DFT results

* As$_2$O$_3$ (Fdd2), gap: HSE06, wavelength: 589, thickness: 500: an independent-particle absorption spectrum (r2SCAN+D4, shifted to HSE06's gap) Abbe value 31.1
* Na$_2$CaH$_4$ (Cmmm), gap: G0W0, wavelength: 589, thickness: 500: an independent-particle absorption spectrum (r2SCAN, shifted to G0W0's gap) Abbe value 28.3
* BaTa$_2$O$_6$ (P-31m), gap: HSE06, wavelength: 589, thickness: 500: an independent-particle absorption spectrum (r2SCAN, shifted to HSE06's gap) Abbe value 39.8
* Lu$_3$H$_2$O$_3$F (P4$_2$mc), gap: HSE06, wavelength: 589, thickness: 500: an independent-particle absorption spectrum (r2SCAN+rVV10, shifted to HSE06's gap) Abbe value 40.4
* Rb2KMoF6 (Fm-3m), gap: HSE06, wavelength: 589, thickness: 500: an independent-particle absorption spectrum (r2SCAN, shifted to HSE06's gap) Abbe value 80.1
* LiAlSeBr$_2$ (Cc), gap: HSE06, wavelength: 589, thickness: 500: an independent-particle absorption spectrum (r2SCAN, shifted to HSE06's gap) Abbe value 26.3